Computed values

* HI* dissociation to H* and I* on Ru/Si-terminated RuSi(110) (CsCl structure): harmonic transition-state theory on optB88-vdW//rev-vdW-DF2 (remark: the same calculation in rev-vdW-DF2 missed its lab check on barriers; the saddle is mainly another motion than the bond's breaking) log10 of the forward rate constant in s⁻¹ (200 °C) 12.1, log10 of the forward rate constant in s⁻¹ (300 °C) 12.2, log10 of the forward rate constant in s⁻¹ (400 °C) 12.2, log10 of the backward rate constant in s⁻¹ (300 °C, per site at unit coverages) 1.7, log10 of the reaction probability per collision from the gas (300 °C) 0.0